DFT results

Calculations on aluminum incorporated on the germanium sublattice (Al$_\text{Ge}$) in ordered CdZnSi$_{0.5}$Ge$_{0.5}$S$_{4}$ (No. 12) (1 out of 4) with DFT-PBE yield a lattice constant a of 12.87 Å, a lattice constant b of 7.293 Å, a lattice constant c of 7.336 Å, a mean distance from the doped site to its 6 nearest neighbours of 2.465 Å and a change in volume per atom of -0.369 %. With DFT-PBEsol, we obtain for lanthanum incorporated on the calcium sublattice (La$_\text{Ca}$) in ordered Ca$_{0.5}$Sr$_{0.5}$F$_{2}$ (No. 166) (1 out of 4) a lattice constant a of 4.018 Å, a lattice constant c of 19.69 Å, a mean distance from the doped site to its 8 nearest neighbours of 2.439 Å and a change in volume per atom of 4.403 %. Calculations on MgZn$_{2}$O$_{3}$ (No. 44) with DFT-PBEsol yield a lattice constant a of 3.239 Å, a lattice constant b of 9.676 Å, a lattice constant c of 4.536 Å, a density of 4.745 g/cm³, a mean distance to the nearest neighbour of 1.969 Å and a shortest distance between two atoms of 1.962 Å. Calculations on iodine incorporated on the tellurium sublattice (I$_\text{Te}$) in NiAs-type CrTe (No. 194) (5.56% I-doped) with DFT-PBEsol yield a lattice constant a of 4.054 Å, a lattice constant c of 5.987 Å, a mean distance from the doped site to its 6 nearest neighbours of 2.869 Å and a change in volume per atom of 1.213 %.